DFT results

- substrate-free Hf0.5Zr0.5O2 film with a thickness of 2 cation layers, cut parallel to the (010) plane of the polar Pca21 crystal, polar direction c, Hf/Zr/Hf/Zr plane sequence, each surface loses 2 O per 27 Å² cell and gains 2 F per O lost: r²SCAN+rVV10 (remark: not checked against measurements; it may have no barrier to the lower form; only metastable) Δd_1,2/d_bulk (cation layers counted from the surface, average of both surfaces) 0.3 %
- freestanding (001)-oriented monoclinic ZrO2 (P21/c) thin film with a thickness of 6 cation layers, HCl coverage of 2 per 27 Å² on each side: r²SCAN+rVV10 (remark: not checked against measurements) Δd_1,2/d_bulk (cation layers counted from the surface, average of both surfaces) 1.4 %, Δd_2,3/d_bulk (cation layers counted from the surface, average of both surfaces) 1.1 %, Δd_3,4/d_bulk (cation layers counted from the surface, average of both surfaces) 1.0 %
- freestanding (011)-oriented monoclinic HfO2 (P21/c) thin film with a thickness of 8 cation layers, HCl coverage of 3 per 37 Å² on each side: r²SCAN+rVV10 (remark: not checked against measurements) Δd_1,2/d_bulk (cation layers counted from the surface, average of both surfaces) 0.6 %, Δd_2,3/d_bulk (cation layers counted from the surface, average of both surfaces) -0.7 %, Δd_3,4/d_bulk (cation layers counted from the surface, average of both surfaces) 1.6 %, Δd_4,5/d_bulk (cation layers counted from the surface, average of both surfaces) -0.1 %